Q: What does PBEsol give for the (100) CoNiTiZn surface (I-4m2, #119) (thickness t = 5.8 Å)?
A: The work function is 4.38 eV.

Q: What does optB88-vdW give for a selenium-on-sulfur substitution (Se_S) (next to 2 Au) in AuLaS2 (Pc, #7) (on 1 of 16 sublattice sites) (remark: doubtful: it includes the strain energy of another functional's geometry)?
A: The substitutional energy is 0.58 eV.

Q: What does r2SCAN give for AgB2S6Sr2 (C2/m, #12)?
A: The reflectance at 589 nm is 10.12 %, the real refractive index (589 nm) is 1.866, the 589 nm extinction coefficient is 0.300, the real refractive index (193 nm) is 2.428 and the 193 nm extinction coefficient is 1.299.

Q: What does WC give for the (100) surface of PdAu2In (I-4m2) (10.3 Å film) (remark: doubtful)?
A: The DOS near EF (about ±0.2 eV) is 0.469 states/eV per atom.